First-principles data

1. the aqueous conversion of [Ni(CO3)(H2O)4] (distorted octahedral, triplet, ligand bound by 2 O) to [Ni(CO3)(H2O)5] (octahedral, triplet, ligand bound by 1 O), balanced by liquid water; ligand, in any protonation state: carbonate: ωB97M-V/SMD//B3LYP-D4 with no outer waters (remark: not checked against measurements) standard Gibbs free energy change at 25 °C 12.1 kJ mol⁻¹
2. low-density a-InGaZnO4 model with ρ = 5.24 g·cm⁻³, O atom (bonded to 1 Ga and 2 Zn; 3.24 Å from the defect) at an O vacancy holding one H (charge -1; as H on metal; the missing O was bonded to 1 In, 2 Ga and 1 Zn; nearest metals Zn at 1.6 Å, In at 2.0 Å, Ga at 2.3 Å, In at 3.2 Å and Ga at 3.4 Å): r2SCAN meta-GGA (remark: not checked against measurements; a learned potential made the glass; it may ionize in a larger cell; metals trap two of the electrons, and in HSE06 such forms are almost never as stable as charge +1; without the cell's charged background, about 0.2 eV higher per unit of positive charge; with the core hole its sign may differ) initial-state O 1s core-level binding energy shift relative to the O average in the defect-free film -0.10 eV, initial-state O 1s core-level binding energy shift relative to the same atom in the defect-free structure -0.17 eV
3. gas-phase dissociation GeCl3(SMe) → GeCl2(SMe) + Cl: ωB97M-V//ωB97X-D3(BJ) (remark: not checked against measurements) BDE at 0 K 3.79 eV
4. Co–CH2CHCH bond cleavage in adsorbed Co(CH2CHCH), giving Co* + CH2CHCH*, on Co/Si-terminated CoSi(100): harmonic transition-state theory on RPBE//rev-vdW-DF2 log10 of the forward rate constant in s⁻¹ at 200 °C -1.7, log10 of the forward rate constant in s⁻¹ at 300 °C 0.8, log10 of the forward rate constant in s⁻¹ at 400 °C 2.6, log10(k_rev/s⁻¹) at 300 °C, per site at unit coverages 5.6
5. AuAl (P21/m), (101) top surface, current along [010], single crystal with fully diffuse surfaces: r2SCAN + a Boltzmann size-effect model (remark: not checked against measurements; its bulk resistivity comes from a calculation that missed its lab check) ρ_film (5 nm, 295 K) 26.3 μΩ cm, ρ_film (10 nm, 295 K) 20.4 μΩ cm, ρ_film (20 nm, 295 K) 17.3 μΩ cm
6. copper (Fm-3m), substitutional-interstitial Zr-O pair (Zr on the Cu site), 108-site supercell: RPBE on rescaled r2SCAN geometries (remark: not checked against measurements) binding energy of the lowest-energy configuration found (positive = attractive) 1.167 eV
7. vacant O site near the interface of (001)-oriented monoclinic ZrO2 on amorphous SiO2, 0.7 Å into the monoclinic ZrO2 from interface 1, total charge +1, reaction: H in the O vacancy → the vacancy + H on a nearby anion: r2SCAN meta-GGA (remark: one path at one site in one model; not checked against measurements) ΔE_rxn 2.66 eV
8. product complex of the gas-phase ligand exchange Rh(acac)3 + BH3 → RhH(acac)2 + BH2OC(CH3)(CHC(CH3)(O)), singlet; acac: acetylacetonate: ωB97X-D3(BJ) S − S(separated reactants) at 298 K and 1 bar -138.9 J/(mol K), net charge of the first reactant fragment from Hirshfeld population analysis 0.18 e
9. MgCp2 adsorbed on Si(111), with one CH3 on each top Si atom, coverage 0.87 per nm², intact: r2SCAN+rVV10 shortest non-bonded adsorbate H to surface H distance 2.31 Å
10. amorphous In-Ga-Zn-O (In:Ga:Zn = 2:1:1), O atom (bonded to 3 In and 1 Ga; 3.07 Å from the defect) at interstitial H (charge -1; as a hydroxyl; nearest metals In at 2.7 Å, In at 2.8 Å, In at 2.9 Å, Ga at 2.9 Å and Ga at 2.9 Å): LAK on r2SCAN geometries (remark: such values missed their lab check; a learned potential made the glass; metals trap two of the electrons, and in HSE06 such forms are almost never as stable as charge +1; includes a lasting rearrangement of the glass) ¹⁷O quadrupolar coupling constant C_Q -1.81 MHz
11. aqueous oxidation of the Si-C bond of Si(OH)3-CH3 (a cluster model of a low-k organosilicate) by H2O2 with F⁻, 3 further explicit waters, etchant at 1 mol/L, its parts already together, multistep oxidation: ωB97M-V/SMD//B3LYP-D4 (remark: this method missed its lab check; probably too high, as this functional overestimates saddles with a long O-O bond) Gibbs free energy barrier at 25 °C (largest rise from the reactants or any preceding minimum) 166.7 kJ mol⁻¹, log10 k (Eyring, per bond, k in s⁻¹, 25 °C, 1 M preassociated etchant) -16.4
12. Si vacancy near the interface of SiO2 on Si(001) under 1.5% biaxial compression, 2.1 Å into the Si from interface 1, at a site bonded to 4 Si: HISS (remark: one site in one model; one charge is only metastable; the same calculation in HSE06 missed its lab check) ε(-1/-2) − E_VBM, Si 1.29 eV
13. Na adatom defect on a suspended 1T-SnS2 monolayer: r2SCAN+rVV10 (remark: depends on the cell's size; not checked against measurements) binding energy of the free neutral atom to the sheet (positive if bound) 2.50 eV
14. electron-impact dissociative attachment of SiHFBr2 gas forming SiHBr2 and F⁻: CCSD(T)//ωB97X-D3(BJ) (remark: not checked against measurements) thermodynamic threshold (T = 0 K) 3.20 eV
15. wurtzite Al0.67Sc0.33N with Mg on 8.33% of the cation sites and O on 8.33% of the anion sites, stress-free, one quasi-random Al28Sc16Mg4N44O4 cell: DFT-LDA piezoelectrically stiffened longitudinal sound velocity along the c axis 8.32 km/s
16. isolated Cu⁰–Hf⁰ atom pair, lowest electronic state found, classical scattering by the repulsive part of the potential, Cu striking Hf at rest, by laboratory energy: scalar-relativistic r2SCAN (remark: not checked against measurements) nuclear stopping cross section at 136 eV 215 eV Å², nuclear stopping cross section at 407 eV 420 eV Å², nuclear stopping cross section at 1356 eV 820 eV Å², nuclear stopping cross section at 4068 eV 1390 eV Å²
17. electron-impact ion-pair formation from gas-phase IrHF3 giving IrF3⁺ and H⁻: r2SCAN-D4//ωB97X-D3(BJ) (remark: not checked against measurements; includes a large, rough spin-orbit shift; a ground state's spin is unsure) thermodynamic threshold (T = 0 K) 12.50 eV
18. HfO2:(Nb,N) in the polar Pca2₁ phase, 12.5% cation-site Nb and 6.25% anion-site N, stress-free, one quasi-random Hf28Nb4O60N4 cell, single domain, axis 1 the long one and 3 along the polarization as counted from fluorite: DFT-LDA (remark: not checked against measurements) piezoelectric charge constant d33 -1.7 pm/V, piezoelectric charge constant d31 -2.0 pm/V, piezoelectric charge constant d32 -1.8 pm/V, piezoelectric charge constant d15 -2.8 pm/V, piezoelectric charge constant d24 7.7 pm/V, d33,f (clamped film, along c) -3.03 pm/V
19. oxygen vacancy in amorphous mixed In–Ga oxide, metal ratio In:Ga = 1:2, 180-atom sample no. 8: DD-PBE0 (remark: a learned potential made the glass; not checked against measurements; corrected for the glass's own relaxation; a lower path may be missing) effective long-range hopping barrier with the deepest site as energy zero, charge +2 2.06 eV
20. wurtzite-type AlN with calcium substituted on 8.33% and titanium on 8.33% of the cation sites, (0001) film at +1% biaxial strain, one quasi-random Al40Ca4Ti4N48 cell: r2SCAN meta-GGA (remark: not checked against measurements) a-axis lattice parameter 3.216 Å, unit-cell parameter c 4.988 Å
21. interstitial hydrogen in amorphous In2O3, mean over 16 sites with 2 In around the site: HSE06 hybrid DFT (remark: a learned potential made the glass; probably too shallow; leaves out levels buried in the valence band) occupied KS level of H measured from the conduction-band minimum, q = -1 -1.52 eV
22. gas-phase protolysis Ni(CH2CHCH2)Cp + CH3OH → Ni(CH3O)Cp + CH3CHCH2: ωB97M-V//ωB97X-D3(BJ) (remark: this method missed its lab check on activation energies; spin-contaminated) 298 K activation enthalpy for the singlet channel measured from the separated-reactant asymptote 67.8 kJ mol⁻¹
23. Co at the Σ7 (21-30)[0001] symmetric tilt grain boundary in hcp Ru, substituting on the most compressed Ru site, one solute atom per 0.61 nm²: r2SCAN meta-GGA (remark: this method missed its lab check) solute binding energy relative to a substitutional site in bulk Ru, negative if bound -0.50 eV
24. MnCl2(10-14) surface, reaction Mn* + Cl* + Hacac(g) → Mn(acac)* + HCl(g) at a top Mn atom (originally bonded to 5 Cl), 1.58 nm² cell: rev-vdW-DF2//r2SCAN+rVV10 (remark: not checked against measurements) reaction energy for uptake of the ligand 0.24 eV